CrCmO3 in No. 167 was studied in r2SCAN+U, where its calculated VBM–CBM gap equals 2.95 eV.